Compound  Symmetry  System  Theory  Remark  Result
GaInZnO4  #160  Li_{In} defect, ordered approximant, 1e20 defects/cc, each with charge -2, excl. free-carrier scattering, directional avg.  PBEsol (partly with r2SCAN force constants) + T-matrix and Boltzmann transport  the same calculation in r2SCAN missed its lab check on dopants that give free carriers; the defect's scattering is probably a little low; the real, disordered material conducts heat much less well; rough, as an atom is too loosely held to be harmonic  lattice thermal conductivity (LTC) at T = 200 K 28.7 W/m-K; lattice thermal conductivity (LTC) at T = 400 K 13.6 W/m-K; lattice thermal conductivity (LTC) at T = 600 K 8.93 W/m-K
amorphous InGaZnO_x (In/Ga/Zn molar ratio 2/1/3)  -  Ga atom (bonded to 5 O and 1 H; to 5 O without the defect; 1.97 Å from the defect) at interstitial H (charge -1; as H on metal; nearest metals Ga at 1.6 Å, Ga at 2.0 Å, Zn at 2.6 Å, Zn at 3.1 Å and In at 3.3 Å)  HSE06 on r2SCAN geometries  such values missed their lab check; a learned potential made the glass; usually not the lowest form at this charge  ⁷¹Ga QCC (C_Q) 19.7 MHz
polar Pca2₁ phase of ZrO2 with 6.25 cat.% Ge  -  (001) film, +1% biaxial strain, Zr30Ge2O64 SQS cell, homogeneous polarization switching via Pbcm with O crossing the cation planes  PBEsol  the same calculation in r2SCAN+rVV10 missed its lab check; real films switch at far lower fields  E_c (intrinsic, max. path slope, forward) 17.8 MV/cm; backward intrinsic coercive field (maximum-slope estimate from the switching path) 17.9 MV/cm
gas-phase reaction Al(N(CH3)2)F2 → Al(N(CH3)2)F + F  -  -  RPBE//PBE0-D3(BJ)  not checked against measurements  reaction enthalpy Δ_rH at T = 298 K 618.5 kJ mol⁻¹
wurtzite Al0.83Sc0.17N containing 2.08 at.% lanthanum relative to total cations  -  σ = 0, monodomain, single SQS configuration, Al39Sc8LaN48  LDA  the same calculation in r2SCAN+rVV10 missed its lab check  d33 13.3 pm/V; d31 -5.1 pm/V; d15 -4.1 pm/V; effective piezoelectric coefficient d33,f of a clamped film along c 8.20 pm/V
loss of one Cl atom from adsorbed IrCl(CO) to the Ir(111) surface, leaving Ir(CO)* and Cl*  -  -  rev-vdW-DF2  -  stretched Ir-Cl bond length in the TS geometry (bond breaking) 3.11 Å; magnitude of the TS imaginary frequency with the slab atoms held fixed 36 cm-1; Bader charge on the adsorbate in the transition state (net) -0.31 e; E_ZPE(TS) − E_ZPE(IS) -0.01 eV
wurtzite AlN containing 16.7 at.% gadolinium relative to total cations  -  (0001) layer biaxially strained by +3%, one quasi-random Al40Gd8N48 structure, one polar domain  LDA  not checked against measurements  e33 piezoelectric coefficient 2.42 C/m²; e31 piezoelectric coefficient -0.62 C/m²; e15 piezoelectric coefficient -0.23 C/m²; e31,f -1.77 C/m²
wurtzite ZnO containing 16.7 at.% beryllium relative to total cations  -  zero pressure, one Zn40Be8O48 SQS  r2SCAN  not checked against measurements  unit-cell edge length a 3.141 Å; lattice parameter c 5.066 Å